Simulation summary

CuAu3 in Pm-3m, r2SCAN structure by LAK -> vF (Fermi-surface average) 12.3 ×10⁵ m/s